{"formula": "CH3C(O)CHCCH adsorbate on Mo(321)", "xc": "rev-vdW-DF2", "closest C(ads)–Mo(surf) contact [Å]": 2.19, "closest O(ads)–Mo(surf) contact [Å]": 2.12, "largest C-C bond length inside the adsorbate [Å]": 1.49, "C-O bond length of the adsorbed species [Å]": 1.37}